## adsorbed CH3CH(CH3)NC on Ni(111)
RPBE//rev-vdW-DF2 results
remark: the same calculation in rev-vdW-DF2 missed its lab check
ΔE_form with CH4, NH3 and H2 gases as the energy reference: 4.55 eV

## m-hafnium dioxide, nitrogen–hydrogen complex (N_O–H_i), O site, CN = 3 (Hf), d_avg = 2.08 Å, M = 1 μB (q = +3), 0 μB (q = +2), metastable at q = +3
DD-r2SCAN results
remark: it has rearranged away from the named sites; one charge is never the lowest (negative U); the pair isn't bound at some charges; such values missed their lab check
lattice relaxation energy in charge state +3, starting from the relaxed structure of charge state +2: 1.27 eV
electron–phonon coupling strength (Huang–Rhys factor) in charge state +3, from the geometry of charge state +2: 30
effective phonon energy at charge +3, +3/+2 configuration coordinate: 37 meV
lattice relaxation energy in charge state +2, starting from the relaxed structure of charge state +3: 1.53 eV
electron–phonon coupling strength (Huang–Rhys factor) in charge state +2, from the geometry of charge state +3: 36
effective phonon energy at charge +2, +3/+2 configuration coordinate: 38 meV

## aqueous cleavage of the P-O bond of PO(OH)2-OPO(OH)2 (a cluster model of phosphosilicate glass) by water (helped by H3PO4), direct mechanism with no adduct intermediate, 3 additional explicit waters, etchant concentration 1 mol/L
r2SCAN-D4/SMD//B3LYP-D4 results
remark: this method missed its lab check; the change with temperature is unreliable
log10 of the reaction rate per bond in 1/s from the Eyring equation at 80 °C with 1 M etchant: -3.5
log10 of the reaction rate per bond in 1/s from the Eyring equation at 160 °C with 1 M etchant: -0.3

## WOI(ads) → WI(ads) + O(ads) on Si-terminated tetragonal WSi2(112)
RPBE//rev-vdW-DF2 results
remark: the saddle has no imaginary mode on a rigid slab; the barrier may be too low, as DFT didn't follow the whole path
energy barrier for the surface reaction from the adsorbed initial state: 1.19 eV

## gaseous BCl3(NCMe), name: (acetonitrile)trichloroboron
ωB97M-V//ωB97X-D3(BJ) results
energy change on structural relaxation of the cation after vertical ionization: -0.49 eV

## a shorted capacitor of polar (Pca21) Hf0.5Zr0.5O2 (111) between Ru(0001) electrodes, 6 cation planes thick, ordered alloy, hcp Ru strained to fit the film, abrupt single-domain model, polarization counted from cubic fluorite, polarized from bottom to top, with one O vacancy just under cation plane 6 from the bottom (by its place in the cubic fluorite), on a site that is threefold in the bulk, one per 45 Å², neutral cell, planes counted from the interface that the polarization points away from
r2SCAN+rVV10 results
remark: not checked against measurements
out-of-plane polar cation–anion displacement in cation layer 1: 0.13 Å
out-of-plane polar cation–anion displacement in cation layer 2: 0.16 Å
out-of-plane polar cation–anion displacement in cation layer 3: 0.15 Å
out-of-plane polar cation–anion displacement in cation layer 4: 0.15 Å
out-of-plane polar cation–anion displacement in cation layer 5: 0.14 Å
out-of-plane polar cation–anion displacement in cation layer 6: 0.42 Å

## bare Mo(110) surface, F atom (in F4W; bonded to W, and to Mo of the surface; one of 3 alike) of the adsorbed product of the step WF5* → WF4* + F* (earlier: WF6 dissociates at its bond to F), coverage 0.89 × 10¹⁴ cm⁻²
r2SCAN ΔSCF on r2SCAN+rVV10 geometries results
remark: its lab check passed, but had no case like this; the product may have lower forms
binding energy Eb of the fluorine 1s level with respect to the Fermi energy after calibration to one experimental line: 684.85 eV

## I-atom loss on electron ionization of gaseous ScCl2I (products: ScCl2⁺ + I + 2 e⁻)
ωB97M-V//ωB97X-D3(BJ) results
remark: not checked against measurements
thermochemical threshold at 0 K: 10.68 eV

## GaN (wurtzite), Sc content 8.33% of cation sites, (0001)-oriented film at +3% biaxial strain, single Ga44Sc4N48 special quasirandom structure
r2SCAN+rVV10 results
ECN of Ga: 4.0
mean Ga bond length: 1.976 Å
ECN of Sc: 4.0
mean Sc bond length: 2.095 Å
ECN of N: 4.0
mean N bond length: 1.983 Å

## trigonal yttrium oxide fluoride, tantalum interstitial
r2SCAN meta-GGA results
dNN(Ta–O) at q = +5: 1.99 Å
dNN(Ta–O) at q = +3: 2.20 Å
dNN(Ta–O) at q = +2: 2.24 Å
dNN(Ta–O) at q = +1: 2.27 Å

## cleavage of the Si–Sn bond by aqueous F⁻ in the SiF3-SnH3 cluster model of SiGeSn, 3 added explicit waters, c(etchant) = 1 mol/L, along the associative path
PBE0-D3(BJ)/SMD//B3LYP-D4 results
remark: this method missed its lab check
Gibbs free energy of the first intermediate (adduct) relative to the separated reactants at 25 °C: -17.2 kJ mol⁻¹
ΔG_TS2 relative to the free reactants (Si-O bond forming, T = 25 °C): 2.1 kJ mol⁻¹
Gibbs free energy of the second intermediate (adduct) relative to the separated reactants at 25 °C: -11.7 kJ mol⁻¹
Gibbs free energy change from the isolated reactants to transition state 3 (silicon–tin bond scission) at 25 °C: -2.9 kJ mol⁻¹
ΔG(INT3) vs. separated reactants (bond broken, new group on the center, 25 °C): -23.4 kJ mol⁻¹
Gibbs free energy of the fourth transition state (2 H transfers) relative to the separated reactants at 25 °C: -14.3 kJ mol⁻¹

## fourth transition state in the aqueous cleavage of the Si-N bond of Si(NH2)3-N(SiH3)2 (a cluster model of silicon nitride) by HF with H3PO4, 3 further explicit waters, etchant at 1 mol/L, its parts already together, associative path; at this point: H transfer
B3LYP-D4/C-PCM results
silicon–nitrogen separation along the bond to the leaving group: 1.914 Å
imag. freq. (abs. value): 1035 cm⁻¹

## H transfer from adsorbed cyclo[CH2CH2CH2CH2CH2CH2CH2CH2] to the Si-terminated PtSi(011) surface (indexed with b < a < c) to form adsorbed cyclo[CH2CH2CH2CH2CH2CH2CH2CH]
harmonic transition-state theory on RPBE//rev-vdW-DF2 results
remark: the reactant is unbound in this method, so this means little
log10 of the forward rate constant in s⁻¹ at 200 °C: -1.8
log10 of the forward rate constant in s⁻¹ at 300 °C: 0.7
log10 of the forward rate constant in s⁻¹ at 400 °C: 2.4

## N on O's site in amorphous InGaZnO4 (cooled at 270 K/ps), at an O site originally bonded to Ga at 1.90 Å, Zn at 1.98 Å, Zn at 2.05 Å, In at 2.19 Å
HSE06 hybrid DFT results
remark: a learned potential made the glass; not checked against measurements, and a related check on crystals missed; a single hole may be bound too weakly; one site in one model
effective correlation energy U_eff: -0.04 eV

## near-interface N dangling bond back-bonded to three Ga for Si3N4 on polar Al0.25Ga0.75N faces, 0.9 Å into the Al0.25Ga0.75N from interface 2, the N face, (000-1), of Al0.25Ga0.75N against Si3N4, total charge 0, reaction: N-H + H′2 → N-H′ + HH′
r2SCAN+rVV10 results
remark: one path at one site in one model; an end point may not be fully relaxed; the path dips below its end; not checked against measurements
energy of the final configuration relative to an isolated uncharged passivated centre and one H2 molecule in vacuum: 0.72 eV

## reactant-side complex (gas-phase addition, VOCl3 + BH3 → VH(BH2O)Cl3), spin-zero state
ωB97X-D3(BJ) results
B–H distance (bond broken in the reaction): 1.29 Å
bond order (Mayer) of the B–H bond broken on going from reactants to products: 0.59
V-H bond distance (bond that forms during the reaction): 1.79 Å
V-H Mayer bond order (bond formed by the reaction): 0.36
B-O bond distance (bond that forms during the reaction): 3.08 Å
B-O Mayer bond order (bond formed by the reaction): 0.00